r2SCAN+U with independent particles and r2SCAN+U's gap predicts that BiZn2FeTi2(PO4)6 in R3 (gap: own, wavelength: 589, thickness: 500) has an absorption coefficient at 589 nm of 0.00 per μm, a limiting solar efficiency of a film 500 nm thick of 11.2 % and an electronic permittivity by independent particles of 3.75.
r2SCAN with independent particles and HSE06's gap predicts that defect chalcopyrite MnGa2S4 (gap: HSE06, wavelength: 589, thickness: 500) has an absorption coefficient at 589 nm of 0.00 per μm, a limiting solar efficiency of a film 500 nm thick of 1.0 %, an electronic permittivity by independent particles of 5.23 and a Abbe number of 17.9.